orthorhombic B₂Cr₃V in Fmm2, orthorhombic, uniaxial strain ∥ [001]: +1.6% by vdW-DF3-opt2 → near-Fermi-level density of states (DOS, window half-width ≈ 0.2 eV) 0.825 states/eV per atom, elastic strain energy 3.198 meV/atom, applied uniaxial stress (σ > 0 for tension) 6.752 GPa
chalcopyrite copper indium sulfide in I-42d, tetragonal, under biaxial strain of +1% in the (001) plane by N12-SX → calculated minimum vertical band gap 1.321 eV, elastic strain energy 0.873 meV/atom, average in-plane stress (tensile positive) 0.768 GPa; vs lab value: unstrained CuInS2 (chalcopyrite, I-42d): band gap = 1.53 eV (300 K)
tetragonal BrCs₂IORb₂ in I4mm, tetragonal by r²SCAN+D3(BJ)-ATM → atomic volume 40.4 A^3/atom
LaLu3N2Se2F2 in Cm, -0.5% biaxial strain in the (010) plane by DD-r²SCANH+SOC → calculated minimum vertical band gap 3.314 eV